Computed values

According to r2SCAN meta-GGA, intermetallic CrIr$_{3}$ (P6$_{3}$/mmc) (+2.25% strain along [0001], no Poisson relaxation) (remark: doubtful) has a m$_{L}$ (most magnetic element) of 0.074 μB, an energy relative to the unstrained structure of 12.38 meV per atom and a uniaxial stress (tension positive) of 11.97 GPa.

According to DFT-LDA, Zr2RhNiCu2In2 (P-4m2) (remark: doubtful: it includes the strain energy of another functional's geometry) has a formation enthalpy of -0.41 eV per atom.

At the rev-vdW-DF2 level, PI$_{5}$ (phosphorus pentaiodide) (P4/nmm) (at 2 GPa) (remark: doubtful) shows a DOS within ~0.4 eV of E$_{F}$ of 0.689 states/eV per atom.

At the DFT (PBEsol) level, intermetallic MnAu$_{4}$Mg$_{3}$ (I4/mmm) (ε$_{biax}$ = +2.25% in the (001) plane, all other strains zero) shows a magnetic moment of 0.51 μB/atom.

According to PET-OMat-S (machine-learned potential), vanadium iron germanide (VFe$_{2}$Ge) (I4/mmm) has a stiffness matrix element C44 of 92.97 GPa, a Hill-averaged Poisson ratio of 0.336, an aggregate compressional wave velocity V$_{P}$ of 6.419 km/s, a transverse acoustic velocity v$_{T}$ in polycrystalline form of 3.193 km/s and a Θ$_{D}$ (elastic) of 469.8 K.

According to MACE-MPA-0 (machine-learned potential), MnLaNP (P4/nmm) has a K$_{0}$ of 154 GPa.

According to MACE-MPA-0 (machine-learned potential), Al7AsSb6 (I-4m2) has a G$_{Hill}$ of 25.58 GPa, an E$_{VRH}$ of 66.51 GPa, a stiffness matrix element C11 of 94.36 GPa, a stiffness matrix element C12 of 27.83 GPa, a stiffness matrix element C13 of 44.42 GPa and a stiffness matrix element C33 of 77.03 GPa.

According to RS-DDH, CaB$_{2}$Se$_{4}$ (I4/m) (at the lattice parameters of CaB$_{2}$S$_{4}$) has a calculated lowest direct bandgap of 2.952 eV.

At the MACE-MPA-0 (machine-learned potential) level, CuPS$_{3}$ (P4$_{2}$/mnm) shows a formation enthalpy of -0.24 eV per atom.

At the PBEsol+SOC level, MgAg2MnO4 (P2/m) shows a magnetic moment of 0.37 μB/atom.

According to r2SCAN meta-GGA, MoPtSe$_{3}$Te (Pm) has a DOS within ~0.2 eV of E$_{F}$ of 0.506 states/eV per atom.

According to HSE06 hybrid DFT, RbK₂Yb₃S₆ (C2/m) (remark: doubtful: a missing or small moment may come from starting with too little spin, or none) has a calculated energy gap of 0.00 eV.

According to r2SCAN meta-GGA, ordered Hf$_{0.25}$Zr$_{0.75}$PtPd$_{2}$ (I4/mmm) has a volume per atom of 16.0 A^3/atom.

At the PET-OMAD-S (machine-learned potential) level, intermetallic Sc$_{4}$ZrZn$_{5}$ (P4/mmm) shows a stiffness matrix element C44 of 65.34 GPa, a Hill-averaged Poisson ratio of 0.285, an aggregate compressional wave velocity V$_{P}$ of 4.936 km/s, a transverse acoustic velocity v$_{T}$ in polycrystalline form of 2.705 km/s and a Θ$_{D}$ (elastic) of 343.2 K.

At the MACE-MPA-0 (machine-learned potential) level, intermetallic Rh$_{8}$Au (I4/mmm) (-2% isotropic strain within the (001) plane) shows a volume per atom of 14.2 A^3/atom.

According to r²SCAN+SOC, gold copper gallium telluride (AuCu$_{2}$GaTe$_{4}$) (Pmm2) (remark: doubtful: it includes the strain energy of another functional's geometry) has an E − E(I-42m ordering) of 4.004 meV per atom.